DFT results

r²SCAN gives monoclinic Cu3MgGaGeO6 in C2 a density of 5.77 g/cm³, an energy above competing phases of -6 meV/atom and a cohesive energy of 4.69 eV/atom. r2SCAN+rVV10 predicts that HgOS in Ama2 has a density of 7.18 g/cm³, an energy above competing phases of -39 meV/atom and a cohesive energy of 2.99 eV/atom.